Calculated properties

ordered GaSe0.25S0.75 (space group P3m1), S-site Br (Br_S) (site 2 of 3), 1 in 12 | PBE+D3(BJ) (remark: doubtful) | lattice constant c 15.62 Å
Fe3Co2Ni (space group P4/mmm), Fe-site Cu (Cu_Fe) (8-fold site), under -3% of biaxial strain in the (001) plane, 16.7% Cu | DFT-PBE (remark: doubtful) | lattice constant c 8.841 Å